DFT results

## Y3TiO6 (space group Ia-3)
r2SCAN+U results
remark: the magnetic order is undecided
maximum local magnetic moment: 0.73 μB
magnetic polarization J: 0.08 T
ferromagnetic stabilization energy relative to the lowest competing magnetic order: 0.0 meV per magnetic atom